{"compound": "wurtzite GaN", "space_group": "P63mc, #186", "system": "tantalum-on-gallium substitution, charge +1, spin 1/2, about Cs symmetry, nucleus: N with 3 Ga at 1.98 Å and 1 Ta at 2.05 Å, 2.05 Å from the atom with the most spin", "method": "DD-PBE0 on HSE06 geometries", "¹⁴N isotropic hyperfine coupling constant [MHz]": -3.75, "nitrogen-14 anisotropic hyperfine parameter (A∥ − a)/2 [MHz]": 1.68, "¹⁴N nuclear quadrupole coupling constant [MHz]": -0.93, "site spin magnetisation (Voronoi-cell integration) [electrons]": 0.051}
{"compound": "sinoite (Si2N2O)", "system": "nitrogen antisite on the oxygen site next to a nitrogen antisite on the oxygen site, charge -1, spin 1/2, about Cs symmetry, nucleus: N with 3 Si at 1.72 to 1.73 Å, 2.76 Å from the atom with the most spin, mean of 2 alike", "method": "PBEsol on HSE06 geometries", "remark": "this charge is never the stable one", "¹⁴N isotropic hyperfine coupling constant [MHz]": 1.08, "nitrogen-14 anisotropic hyperfine parameter (A∥ − a)/2 [MHz]": 2.24, "¹⁴N nuclear quadrupole coupling constant [MHz]": -1.82, "site spin magnetisation (Voronoi-cell integration) [electrons]": 0.040}
{"compound": "rutile SnO2", "system": "fluorine-on-oxygen substitution next to a nitrogen-on-oxygen substitution, charge +1, spin 1/2, about C2v symmetry, nucleus: N with 3 Sn at 2.09 to 2.15 Å, part of the defect and with the most spin", "method": "DD-PBE0 on HSE06 geometries", "¹⁴N isotropic hyperfine coupling constant [MHz]": 32.1, "nitrogen-14 anisotropic hyperfine parameter (A∥ − a)/2 [MHz]": 41.8, "¹⁴N nuclear quadrupole coupling constant [MHz]": 4.02, "site spin magnetisation (Voronoi-cell integration) [electrons]": 0.937}
{"compound": "2H-AlN", "system": "carbon-on-nitrogen substitution next to a magnesium-on-aluminum substitution, charge 0, spin 1, about Cs symmetry, nucleus: N with 4 Al at 1.88 to 1.90 Å, 2.97 Å from the atom with the most spin, mean of 2 alike", "method": "PBEsol on HSE06 geometries", "remark": "the ground state is unsure", "¹⁴N isotropic hyperfine coupling constant [MHz]": 2.69, "nitrogen-14 anisotropic hyperfine parameter (A∥ − a)/2 [MHz]": 1.93, "site spin magnetisation (Voronoi-cell integration) [electrons]": 0.071}
{"compound": "hexagonal La2O3", "space_group": "P-3m1", "system": "N on O's site next to Sr on La's site, charge +3, spin 1/2, on the O site with 4 La at a mean 2.39 Å, about C1 symmetry, nucleus: N with 2 O at 1.35 Å, 1 Sr at 2.66 Å and 3 La at 2.68 to 3.29 Å, part of the defect and with the most spin", "method": "DD-PBE0 on HSE06 geometries", "¹⁴N isotropic hyperfine coupling constant [MHz]": 34.4, "nitrogen-14 anisotropic hyperfine parameter (A∥ − a)/2 [MHz]": 35.1, "¹⁴N nuclear quadrupole coupling constant [MHz]": 4.80, "site spin magnetisation (Voronoi-cell integration) [electrons]": 0.579}
{"compound": "bixbyite In2O3", "system": "nitrogen-on-oxygen substitution next to a zinc-on-indium substitution, charge -1, spin 1/2, on the In site with 6 O at a mean 2.19 Å, about C1 symmetry, nucleus: N with 3 In at 2.11 to 2.16 Å, part of the defect and with the most spin", "method": "r2SCAN on HSE06 geometries", "remark": "in a test radical the isotropic part was over 25% off the all-electron value", "¹⁴N isotropic hyperfine coupling constant [MHz]": 54.5, "nitrogen-14 anisotropic hyperfine parameter (A∥ − a)/2 [MHz]": 38.7}
{"compound": "h-BN", "system": "aluminum-on-boron substitution, at the measured lattice, charge -1, spin 1/2, about Cs symmetry, nucleus: N with 3 B at 1.43 to 1.49 Å, 1.49 Å from the atom with the most spin, mean of 2 alike", "method": "DD-PBE0 on HSE06 geometries", "remark": "this charge is never the stable one", "¹⁴N isotropic hyperfine coupling constant [MHz]": 10.1, "nitrogen-14 anisotropic hyperfine parameter (A∥ − a)/2 [MHz]": 2.13, "¹⁴N nuclear quadrupole coupling constant [MHz]": -0.55, "site spin magnetisation (Voronoi-cell integration) [electrons]": 0.044}
{"compound": "θ-Al2O3", "space_group": "C2/m, #12", "system": "fluorine-on-oxygen substitution next to a nitrogen-on-oxygen substitution, charge -1, spin 1/2, on the O site with 3 Al at a mean 1.83 Å and the O site with 4 Al at a mean 1.93 Å, about C1 symmetry, nucleus: N with 4 Al at 1.81 to 1.91 Å, part of the defect, 4.23 Å from the atom with the most spin", "method": "DFT-HSE06", "remark": "this charge is never the stable one", "¹⁴N isotropic hyperfine coupling constant [MHz]": 2.18, "nitrogen-14 anisotropic hyperfine parameter (A∥ − a)/2 [MHz]": 0.13, "¹⁴N nuclear quadrupole coupling constant [MHz]": -0.58, "EFG asymmetry (Vxx − Vyy)/Vzz": 0.46, "site spin magnetisation (Voronoi-cell integration) [electrons]": 0.002, "Ns↑ − Ns↓ in the atom's PAW sphere [electrons]": 0.001}
{"compound": "beta-Si3N4", "system": "technetium-on-silicon substitution, charge +1, spin 1, about Cs symmetry, nucleus: N with 2 Si at 1.76 Å and 1 Tc at 1.92 Å, 1.92 Å from the atom with the most spin", "method": "PBEsol on HSE06 geometries", "¹⁴N isotropic hyperfine coupling constant [MHz]": -1.47, "nitrogen-14 anisotropic hyperfine parameter (A∥ − a)/2 [MHz]": 2.85, "¹⁴N nuclear quadrupole coupling constant [MHz]": -1.21, "site spin magnetisation (Voronoi-cell integration) [electrons]": 0.158}
{"compound": "monoclinic HfO2", "space_group": "P21/c, #14", "system": "indium-on-hafnium substitution next to a nitrogen-on-oxygen substitution, charge +3, spin 1/2, on the O site with 3 Hf at a mean 2.08 Å, about C1 symmetry, nucleus: N with 2 O at 1.34 to 1.37 Å and 2 Hf at 2.43 to 2.58 Å, part of the defect and with the most spin", "method": "DD-PBE0 on HSE06 geometries", "¹⁴N isotropic hyperfine coupling constant [MHz]": 39.7, "nitrogen-14 anisotropic hyperfine parameter (A∥ − a)/2 [MHz]": 40.5, "¹⁴N nuclear quadrupole coupling constant [MHz]": 4.96, "site spin magnetisation (Voronoi-cell integration) [electrons]": 0.652}
{"compound": "zinc-blende GaAs", "system": "gallium antisite on the arsenic site next to a nitrogen-on-arsenic substitution, charge -1, spin 1/2, about C1 symmetry, nucleus: N with 4 Ga at 2.03 to 2.07 Å, part of the defect, 3.96 Å from the atom with the most spin", "method": "DD-PBE0 on HSE06 geometries", "¹⁴N isotropic hyperfine coupling constant [MHz]": -0.68, "nitrogen-14 anisotropic hyperfine parameter (A∥ − a)/2 [MHz]": -0.14, "¹⁴N nuclear quadrupole coupling constant [MHz]": -0.57, "site spin magnetisation (Voronoi-cell integration) [electrons]": -0.001}
{"compound": "C", "space_group": "Fd-3m", "system": "N on C's site next to Si on C's site, charge 0, spin 1/2, about Cs symmetry, nucleus: N with 2 C at 1.44 Å and 1 Si at 1.65 Å, part of the defect, 2.04 Å from the atom with the most spin", "method": "DD-PBE0 on HSE06 geometries", "¹⁴N isotropic hyperfine coupling constant [MHz]": 89.9, "nitrogen-14 anisotropic hyperfine parameter (A∥ − a)/2 [MHz]": 10.2, "site spin magnetisation (Voronoi-cell integration) [electrons]": 0.181}
{"compound": "wurtzite ZnO", "system": "nitrogen-on-oxygen substitution next to a sulfur-on-oxygen substitution, charge +2, spin 1/2, about C1 symmetry, nucleus: N with 1 S at 1.67 Å and 3 Zn at 2.05 to 2.09 Å, part of the defect and with the most spin", "method": "PBEsol on HSE06 geometries", "¹⁴N isotropic hyperfine coupling constant [MHz]": 10.7, "nitrogen-14 anisotropic hyperfine parameter (A∥ − a)/2 [MHz]": 17.3, "¹⁴N nuclear quadrupole coupling constant [MHz]": -4.16, "site spin magnetisation (Voronoi-cell integration) [electrons]": 0.334}